Simulation summary

Crystal  Space group  Case  Functional  Average volume per atom [Å³/atom]
Cd₂Mg₃Te₆Zn  P-4m2, tetragonal  +0.5% uniaxial strain parallel to [001]  r2SCAN  33.4